Calculated properties

the gas-phase silylation SiH2Cl2 + Si2Cl6 → SiH2ClSiCl3 + SiCl4 by transition-state theory with Eckart tunneling on ωB97M-V//ωB97X-D3(BJ) (remark: not checked against measurements) => log10 of the per-collision reaction probability at 100 °C in the high-pressure limit -42.2, log10 of the per-collision reaction probability at 200 °C in the high-pressure limit -34.5, log10 of the per-collision reaction probability at 300 °C in the high-pressure limit -29.5, log10 of the per-collision reaction probability at 400 °C in the high-pressure limit -25.9
sigma 9 asymmetric [11̄0] tilt boundary between the (11 11 1̄) and (1̄1̄1) faces of two fcc Rh grains by r2SCAN + Landauer transport (remark: this method missed its lab check; may not be converged) => resistance–area product (RA) 0.400 fΩ m², average electron reflection coefficient, incident from the (11 11 1̄) grain 48.7 %, average electron reflection coefficient, incident from the (1̄1̄1) grain 46.3 %, conductance per area from the Landauer formula 1.187 ×10¹⁵ S/m²
bare NiAl (110) substrate, surface Al atom (bonded to 6 Ni and 3 Al, and to O of the adsorbate; 0.2 Å above the adsorbate-free surface's top heavy atom; one of 2 alike) beside intact adsorbed CO2, at a coverage of 1.08/nm² by r2SCAN+rVV10 (remark: at best metastable, as a reacted form is lower) => Al-Ni bond length (min) 2.43 Å, maximum Al–Ni bond length 2.69 Å, smallest bond length d(Al–Al) 2.90 Å, longest Al–Al bond length 2.99 Å, Al–O bond length to the adsorbate 1.87 Å
ZnF₂(110), reaction Zn* + 2 F* + 2 Ga(NMe2)3(g) → Zn vacancy + Zn(NMe2)2(g) + 2 GaF(NMe2)2(g) at a top Zn atom (originally bonded to 5 F), surface area of 1.65 nm² per cell by ωB97M-V//r2SCAN+rVV10 (remark: r2SCAN+rVV10 missed its lab check on which materials etch) => ΔE_overall per atom removed 3.72 eV
the gas-phase reaction SiCl3N(C(CH3)(NCH3))(CH3) → SiCl3NC(CH3)(NCH3) + CH3 by a collision-limit estimate on r2SCAN-D4//PBE0-D3(BJ) with Lindemann falloff (remark: not checked against measurements) => log₁₀ kub (s⁻¹), upper bound at T = 300 °C and p(N₂) = 100 Pa -9.4
a-In–Ga–Zn–O with cation ratio In:Ga:Zn = 3:1:1, Zn atom (bonded to 4 O; 3.79 Å from the defect) at an O vacancy (charge 0; the missing O was bonded to 3 In and 1 Ga; nearest metals Ga at 1.6 Å, In at 1.8 Å, In at 2.4 Å, In at 2.7 Å and In at 3.4 Å) by DFT-r2SCAN (remark: such values missed their lab check; a learned potential made the glass) => ⁶⁷Zn quadrupolar coupling constant C_Q -30.9 MHz, EFG asymmetry parameter η 0.47
amorphous SiO2 with 4.1 OH per nm², reaction MeSO3H → O3SMe* + H* (by O-H scission, opening one of the surface's Si-O bonds; MeSO3H = methanesulfonic acid), 1.45 nm² cell by HSE06-D3(BJ)//r2SCAN+rVV10 (remark: not checked against measurements; one patch of a glass that a learned potential made; the slab has a lower form) => reaction energy to the adsorbed products, relative to the separated reactants -1.21 eV
layer of adsorbed CH₃ on Si/Ti-terminated C54-phase TiSi₂(131) (lattice parameters a < b < c), in-plane cell area 1.11 nm² by rev-vdW-DF2 (remark: not checked against measurements; the surface itself rearranges; at best metastable in rev-vdW-DF2; a forced packing, past saturation) => integral adsorption energy per adsorbate at 12.7 nm⁻² (negative if bound) -1.45 eV
2×1-reconstructed Si(100) with each dimer atom terminated by one H, reaction Si-H* + InMe3 → Si-InMe2* + CH4 (ligand exchange on a hydrogen-ended surface), A = 1.18 nm² per surface cell by HSE06-D3(BJ)//r2SCAN+rVV10 (remark: not checked against measurements) => binding energy before reaction (negative if bound) -0.60 eV, overall reaction energy, from separated reactants to separated products -1.39 eV, reaction energy ΔE, separated reactants → adsorbed products (before desorption) -1.58 eV, desorption energy of the volatile product 0.19 eV
the reaction 2 Sc(MeCp)3(g) + Al(N(CH3)2)3(g) → Sc2Al(s) + 6 cyclo[C(CH2)CHCHCHCH](g) + 3/2 C2H2(g) + 3 HCN(g) + 9 H2(g) by optB88-vdW//rev-vdW-DF2 (remark: this method missed its lab check, putting depositions too far uphill) => electronic reaction energy ΔEr 24.80 eV, free energy of reaction, ΔGr, at 200 °C and a partial pressure of 1 bar for each gas 10.89 eV, free energy of reaction, ΔGr, at 300 °C and a partial pressure of 1 bar for each gas 8.53 eV, free energy of reaction, ΔGr, at 400 °C and a partial pressure of 1 bar for each gas 6.16 eV
interstitial H atom in the vicinity of the a-Hf₀.₅Zr₀.₅O₂/a-SiO₂ interface, amorphous Hf₀.₅Zr₀.₅O₂ layer, 4.5 Å away from interface 1, bonded to 1 oxygen when the charge is +2, and to 1 hafnium and 1 zirconium when it is -2 by DFT-HSE06 (remark: one site in one model; a metastable level; the glass itself may hold the carrier; the H stays a proton, with its electrons on the stack's own atoms; this method missed its lab check) => (+1/0) charge transition level above the a-Hf₀.₅Zr₀.₅O₂ VBM 5.27 eV, Ec − E(+1/0), amorphous Hf₀.₅Zr₀.₅O₂ 0.04 eV, (+1/0) charge transition level above the a-SiO₂ VBM 5.98 eV, Ec − E(+1/0), amorphous SiO₂ 1.50 eV
second intermediate in the aqueous cleavage of the Si-N bond of Si(NH2)2(OH)-NHSiH3 (a cluster model of silicon nitride) by F⁻ with NH4⁺, 3 further explicit waters, etchant at 1 mol/L, its parts already together, associative path; at this point: adduct by B3LYP-D4/C-PCM => length of the Si–N bond to the leaving group 1.735 Å, new-bond length d(Si–F) 1.717 Å, ∠(new bond, bond to LG) 91 °
cristobalite-like GeSe₂ (space group I4̄2d), Hf dopant on a Ge site, chemical potentials referenced to the elemental phases by r2SCAN+rVV10 with HSE06 band edges (remark: not checked against measurements) => formation energy with the Fermi level at midgap -2.22 eV, most stable charge state with the Fermi level at midgap 0.00 e
chlorine interstitial (Cl_i) in amorphous Ga₂O₃, where at charge -1 it settles as chloride, Cl forming 2.31 Å and 2.35 Å bonds to Ga, Fermi level at the bottom of the conduction band, ½Cl₂ as the reference state by DFT-HSE06 (remark: a learned potential made the glass; not checked against measurements; one site in one model) => E_f (q = -1) -1.45 eV
the product complex of the gas-phase reaction H2O + SiF(OSiH3)3 → HF + Si(OH)(OSiH3)3, singlet; second reactant: a molecular model of a fluoride; surface modeled: silica by ωB97M-V//ωB97X-D3(BJ) (remark: not checked against measurements) => relative enthalpy at 298 K (vs. separated reactants) 7.5 kJ mol⁻¹
one Nb-for-Si substitution 1.5 Å deep in CoSi₂(111) with Si termination by r2SCAN+rVV10 on rescaled rev-vdW-DF2 geometries (remark: the same calculation in rev-vdW-DF2 missed its lab check on pure metals; the thin clean slab is slightly more stable with its upper planes slid) => energy to replace one silicon atom with niobium using the elemental solids as reservoirs 0.60 eV, energy change on moving the impurity to this site from an equivalent site 6.1 Å below the surface -0.01 eV
Ir(CH₃C(O)CC(CH₃)O)(C₂H₄)₂ on Ir(111) by RPBE//rev-vdW-DF2 (remark: the same calculation in rev-vdW-DF2 missed its lab check; some starts fell apart, so it may be short-lived) => formation energy referenced to solid Ir and gas-phase CH₄, H₂O and H₂ 11.89 eV
surface decomposition of SiI₃CH₂CHCH₂* to SiI₂CH₂CHCH₂* + I* on the Si termination of NiSi₂(111) by optB88-vdW//rev-vdW-DF2 (remark: not checked against measurements) => reaction energy at infinite separation of the adsorbed species -1.19 eV
the gas-phase dissociation MoH2Cl → MoHCl + H by PBE0-D3(BJ)//ωB97X-D3(BJ) (remark: not checked against measurements) => bond dissociation energy at 0 K 2.36 eV
InGaZnO₄ in the amorphous state, Ga atom (bonded to 5 O; to 6 O without the defect; 3.40 Å from the defect) at interstitial H (charge +1; as a hydroxyl; nearest metals Zn at 2.2 Å, Zn at 2.4 Å, Zn at 2.7 Å, In at 2.7 Å and In at 2.9 Å) by LAK on r2SCAN geometries (remark: such values missed their lab check; a learned potential made the glass; the sign means little, as η is near 1) => ⁷¹Ga quadrupolar coupling constant C_Q 16.9 MHz
cleavage of the bond between Al and CH₃CH(CH₂)CH₃ in CpAl(CH₃CH(CH₂)CH₃)2* yielding CpAl(CH₃CH(CH₂)CH₃)* + CH₃CH(CH₂)CH₃* on the Al/Sc-terminated Al₃Sc(111) slab by harmonic transition-state theory on optB88-vdW//rev-vdW-DF2 (remark: the same calculation in rev-vdW-DF2 missed its lab check on barriers) => lg(k_fwd/s⁻¹) at 200 °C 6.9, lg(k_fwd/s⁻¹) at 300 °C 7.9, lg(k_fwd/s⁻¹) at 400 °C 8.6, lg(k_rev/s⁻¹) at 300 °C, site-normalised, unit coverages 6.4, log10 of the reactive sticking probability at 300 °C 0.0
substitutional nitrogen impurity (N_O) in an amorphous oxide of In and Zn in the atomic ratio 2:1, at EF = E_CBM, against ½N₂ and ½O₂ by HSE06 (relaxed in HSE06) (remark: a learned potential made the glass; not checked against measurements, and a related check on crystals missed) => standard deviation of the site-dependent formation energy for the charge state q = +1 0.47 eV, standard deviation of the site-dependent formation energy for the charge state q = 0 0.21 eV, standard deviation of the site-dependent formation energy for the charge state q = -1 0.36 eV
AlMe3 adsorbed on hydroxylated rutile SnO2(110), with 4.7 terminal OH and 4.7 bridging OH per nm², undissociated, 0.78 molecules/nm² by RPBE-D3//r2SCAN+rVV10 (remark: not checked against measurements; depends on the slab's thickness; at best metastable, as a reacted form is lower in r2SCAN+rVV10) => ΔE_ads relative to ½ Al2(CH3)6(g) -0.58 eV
single Li atom on free-standing monolayer 1H-WSe₂ with a single W vacancy, landing site when arriving from above by r2SCAN+rVV10 => QTAIM charge of Li 0.89 e, Hirshfeld spin population of Li, N↑ − N↓ 0.00 Bohr magnetons, net magnetic moment (spin) 1 Bohr magnetons, shortest Li-Se distance 2.38 Å
In₂O₃ in the amorphous state, O atom (neighbours In at 2.13 Å (which has 6 O), In at 2.15 Å (5 O), In at 2.18 Å (6 O), In at 2.43 Å (5 O); 3.04 Å from the defect) at an O vacancy (charge +2; the missing O was bonded to 3 In; nearest metals In at 2.1 Å, In at 2.5 Å, In at 3.3 Å, In at 3.4 Å and In at 3.5 Å) by DFT-r2SCAN (remark: such values missed their lab check; a learned potential made the glass; includes a lasting rearrangement of the glass; the sign means little, as η is near 1) => NQCC C_Q for ¹⁷O -1.77 MHz, EFG asymmetry parameter η 0.98
splitting of Al(CH₂CHCH₂)(C₂H₅)₂* into Al(C₂H₅)₂* + CH₂CHCH₂* on the mixed aluminum/cobalt-terminated CoAl(110) surface by rev-vdW-DF2 (remark: the saddle has no imaginary mode on a rigid slab) => Al-C bond length in the transition state (breaking bond) 3.82 Å, Bader charge on the adsorbate in the transition state (net) -0.27 e, change in forward activation energy on including zero-point energy -0.04 eV
parallel bilayer of HfS2 on GaS midway between AbbA BcA and AbbA CaB stacking, sites labeled bottom to top, uppercase for anions and lowercase for cations, strained to the same lattice parameter by rev-vdW-DF2 (remark: not checked against measurements) => potential step ΔV (upper minus lower vacuum) -26.7 mV
tetragonal (P42/nmc) ZrO2 with La on 12.5% of the cation sites and compensating vacancies on 3.12% of the O sites, with the dopants filling adjacent cation planes in turn, normal to the polar phase's c axis, stress-free, Zr28La4O62 cell by r2SCAN+rVV10 (remark: the tetragonal cell is distorted, and is tetragonal only on average) => calculated density 6.103 g cm⁻³, effective phonon frequency of the polar modes 247 1/cm
a-In–Ga–Zn–O with cation ratio In:Ga:Zn = 4:2:3, O atom (neighbours Ga at 2.03 Å (which has 5 O), In at 2.07 Å (5 O), In at 2.16 Å (5 O)), quenched sample no. 2, free of defects, convolved with a 1 eV broadening function, energies calibrated on the observed peak of ZnO by r2SCAN with half a core hole (remark: not checked against measurements; a learned potential made the glass) => σ_peak (O K-edge absorption, 1st of 4 peaks) 0.76 Mb, O K-edge absorption cross section at the 2nd of 4 peaks 0.85 Mb, O K-edge XANES peak cross-section (peak 3 of 4) 0.75 Mb, absolute height of the 4th of 4 oxygen K-edge XAS peaks 0.86 Mb
amorphous Si3N4 with 4.3 NH2 and 4.3 NH per nm², reaction [C5H7O2]* + Hf(NEtMe)4 → NEtMe* + [C5H7O2]Hf(NEtMe)3 (Hf(NEtMe)4 = tetrakis(ethylmethylamido)hafnium) at a full inhibitor layer of acetylacetone (enol) (bound by Hacac + NH2* → C5H7O2* + NH3; 3.4 per nm²), less one molecule per cell,, 1.16 nm² cell by rev-vdW-DF2//r2SCAN+rVV10 (remark: not checked against measurements; crowded by its periodic images; from a constrained structure, not a true saddle; its edge-sharing tetrahedra may be unusually reactive; one patch of a glass that a learned potential made; the slab has a lower form) => activation barrier from the adsorbed state 4.02 eV
L10 PtZn by DFT-r2SCAN (remark: not checked against measurements) => resistivity–mean free path product for transport along a, constant-λ approximation 12.9 ×10⁻¹⁶ Ω m², (ρ₀λ)_c, constant mean free path 7.97 ×10⁻¹⁶ Ω m², directionally averaged resistivity–mean free path product, constant-λ approximation 10.7 ×10⁻¹⁶ Ω m²
organosilica glass (SiCOH) with Si:CH3 = 3:2 (model composition Si₂₇C₁₈O₄₅H₅₄), reaction Si-O + H2 → Si-H + H-O of one molecule with one Si-O bond, at one 1.63 Å bond picked for a low product, with the attacked Si bonded to 3 O and 1 C, and the leaving O to 2 Si at an angle of 140° to the bond, in the product by r2SCAN+rVV10 (remark: the glass is a bond-switching model) => r(Si_attacked–O_leaving) 3.90 Å, Si···H separation of the attacked centre and the guest molecule's attacking atom 1.48 Å, d(H_attacking–H_transferred) 2.84 Å, distance d(O–H) between the leaving and transferred atoms 0.97 Å